Task: estimate the RPBE result for Pb₅S₄Se in I4/mmm, no. 139 (remark: doubtful: the gap is so narrow that the bands may be inverted).
Answer: conduction-band effective mass 0.12 m_e

Q: What does DFT (r2SCAN) give for Cs₂LiGaH₄F₂ in C2/m, no. 12?
A: The conduction-band effective mass is 0.61 m_e.